Computed values

Calculations on ordered Sn₀.₂₅Si₀.₇₅ [#42] (uniaxial strain ∥ [001]: +1%) with GFN1-xTB (tight binding) yield an E(ε) − E(0) of 0.544 meV/atom and an applied uniaxial stress (σ > 0 for tension) of 0.667 GPa.